an extra In atom in amorphous Cu50Zr50, relaxed from the largest voids, mean over sites; r2SCAN (remark: not checked against measurements; a learned potential made the glass; some hops don't start from their lowest state; some hops end in hardly any well); solution energy at the easiest hop's saddle (against bulk In): 0.94 eV
the second intermediate in the aqueous cleavage of the Ge-N bond of GeF3-NH2 (a cluster model of the oxidised surface of a nitride of Ge) by water, 3 further explicit waters, in pure water, associative path; at this point: adduct; ωB97M-V/SMD//B3LYP-D4; Ge-N Wiberg bond order (bond to the leaving group): 0.75; intrinsic atomic orbital charge on the central Ge: 1.82 e; intrinsic atomic orbital charge on the leaving N: -0.91 e; Ge-O Wiberg bond order (new bond): 0.72
amorphous phase of In-Ga-Zn-O with 2:3:1 cation stoichiometry, O atom (bonded to 1 In, 1 Ga and 1 Zn; 2.69 Å from the defect) at interstitial H (charge -1; as a hydroxyl; nearest metals Zn at 2.4 Å, In at 2.5 Å, In at 2.5 Å, Ga at 2.7 Å and Ga at 2.7 Å); LAK on r2SCAN geometries (remark: such values missed their lab check; a learned potential made the glass; metals trap two of the electrons, and in HSE06 such forms are almost never as stable as charge +1); quadrupole coupling C_Q of ¹⁷O: 3.18 MHz
regular Si-O bond near the interface of amorphous SiO2 on β-Ga2O3(-201), 1.7 Å into the amorphous SiO2 from interface 1, total charge 0, reaction: Si-O + HF → Si-F + H-O; HISS (remark: one path at one site in one model; the bonds that change differ from those named; an end point may not be fully relaxed; the reactants have a lower arrangement; not checked against measurements); reaction energy (final less initial state): -1.09 eV
amorphous In-Ga oxide (In:Ga = 3:1), O atom (of a hydroxyl; neighbours In at 2.25 Å (which has 6 O), In at 2.25 Å (6 O), In at 2.63 Å (6 O); H at 0.972 Å; 0.97 Å from the defect) at interstitial H (charge +1; as a hydroxyl; nearest metals Ga at 2.5 Å, In at 2.5 Å, In at 2.6 Å, In at 2.6 Å and In at 3.1 Å); HSE06 on r2SCAN geometries (remark: such values missed their lab check; a learned potential made the glass); quadrupole coupling C_Q of ¹⁷O: -5.71 MHz; field-gradient asymmetry η: 0.47
hexagonal Co (#194), cleavage along a (0001) plane doped with Cr at Co sites, Γ_Cr = 4.78 nm⁻² (1 per 4 primitive 2D cells), cell charge q = 0, cleaved between atomic planes spaced by 1.98 Å; PBEsol (remark: not checked against measurements); relaxed work of separation (both faces together): 5.25 J/m²
WC-type TaN, Zr–vacancy pair moving on the Ta sublattice, path: the lowest for long-range travel; RPBE (remark: a rival form or path lies close; not checked against measurements); lowest principal value of the saddle's elastic dipole less the ground state's orientation average (positive if it expands the crystal): -0.5 eV; middle principal value of the saddle's elastic dipole less the ground state's orientation average (positive if it expands the crystal): 1.6 eV; highest principal value of the saddle's elastic dipole less the ground state's orientation average (positive if it expands the crystal): 18.0 eV
Br-substituted hexagonal MoSi2(10-11) (one Mo site, 1.2 Å below the Si-terminated surface), Br does not stay on-site when relaxed; BEEF-vdW on rescaled rev-vdW-DF2 geometries (remark: the same calculation in rev-vdW-DF2 missed its lab check on pure metals; metastable, as the impurity lies lower away from the site; reference state: a host atom moved far off its site); segregation energy (from the like site 4.6 Å deep, negative if this site is favored): -5.10 eV
CH3CH2OH* → CH3CHOH* + H* on Ru(0001) precovered with 1.3 dmbd nm⁻², 1.59 nm² cell, dmbd: 2,3-dimethylbutadiene; harmonic transition-state theory on r2SCAN+rVV10//rev-vdW-DF2 (remark: the same calculation in rev-vdW-DF2 missed its lab check on clean surfaces' barriers; any barrier to entering the layer is left out); log10 of the reaction probability per collision from the gas (300 °C, if the layer doesn't block it): -2.0
ScF3(100) at its fivefold site, reaction Sc* + en(g) → Sc(en)* (en = ethylenediamine) at a top Sc atom (originally bonded to 5 F), 1.62 nm² cell; rev-vdW-DF2//r2SCAN+rVV10 (remark: not checked against measurements; includes a rearrangement of the surface); reaction energy of the ligand's uptake: -2.26 eV
wet hydrolysis step breaking the Si–C bond of Si(OH)3–CH2F, a low-k film cluster model with or without prior plasma exposure, associative pathway in pure water, 3 extra explicit H2O; r2SCAN-D4/SMD//B3LYP-D4 (remark: this method missed its lab check); Gibbs energy barrier at 25 °C (largest rise from the reactants or any minimum reached first): 164.0 kJ/mol; log10 of the Eyring rate per bond in s⁻¹ (25 °C, in pure water): -15.9
amorphous InGaO_x (In/Ga = 1/1), 11 non-hydroxyl O atoms (those within 4 Å of the defect) at interstitial H (charge -1; as a hydroxyl; nearest metals Ga at 2.5 Å, In at 2.5 Å, In at 2.7 Å, In at 2.7 Å and In at 2.8 Å); r2SCAN (remark: not checked against measurements; a learned potential made the glass; it may ionize in a larger cell; metals trap two of the electrons, and in HSE06 such forms are almost never as stable as charge +1; includes a lasting rearrangement of the glass; without the cell's charged background, about 0.2 eV higher per unit of positive charge); mean initial-state O 1s binding-energy shift (relative to the same atoms without the defect): 0.27 eV
cubic Ni3Al (#221), randomly located aluminum vacancy defects (V_Al), 5.8 per 100 lattice sites, i.e. 23% of the Al sublattice, ferromagnetic initialization; PBEsol; density: 7.76 g/cm³; volume change from the perfect crystal with as many sites (uncertain by 0.5 points or more): -2.9 %
first transition state in the aqueous cleavage of the Si-H bond of SiH(SiH3)F-H (a cluster model of silicon) by water, 3 further explicit waters, in pure water, associative path; at this point: Si-O forms and 2 H transfers; B3LYP-D4/C-PCM; Si-H distance (bond to the leaving group): 1.490 Å; magnitude of the imaginary frequency: 297 cm-1; Si-O distance (forming bond): 1.894 Å; angle between the forming bond and the bond to the leaving group: 90 degrees
cubic Rh (#225), cleavage along a (111) plane doped with Hf at Rh sites, Γ_Hf = 4.0 nm⁻² (1 per 4 primitive 2D cells), cell charge q = 0, cleaved between atomic planes spaced by 2.19 Å; r2SCAN (remark: not checked against measurements; r2SCAN probably overstates the clean faces' magnetism); change in the rigid work of separation per Hf atom (from the pure crystal's): 0.18 eV; peak traction (in rigid separation): 33.8 GPa; relative change in the peak traction (from the pure crystal's): -2.2 %
amorphous InGaO_x (In/Ga = 1/5), Ga atom (bonded to 5 O at 1.86 to 2.09 Å), pristine structure from quench run 4; r2SCAN with semicore states (remark: such values missed their lab check; a learned potential made the glass); quadrupole coupling C_Q of ⁷¹Ga: -14.7 MHz